## m-HfO2, C–Mg complex (C_O–Mg_Hf), charge -1, spin 1/2, on the O site with 3 Hf at a mean 2.08 Å, about C1 symmetry, nucleus: Hf with 6 O at 2.08 to 2.31 Å and 1 C at 2.21 Å, 2.21 Å from the atom with the most spin
PBEsol on HSE06 geometries results
remark: this charge is never the stable one; the isotropic part lacks core polarization
isotropic ¹⁷⁷Hf hyperfine coupling a: 25.3 MHz
axial ¹⁷⁷Hf hyperfine coupling b (A∥ = a + 2b): 1.99 MHz